With GGA-PBEsol, we obtain for RuPdZn2 (Pmm2, #25) (+0.5% biaxial strain in the (010) plane) a density of states within about 0.2 eV of the Fermi level of 0.715 states/eV per atom and a mean Fermi velocity of 3.625 10⁵ m/s.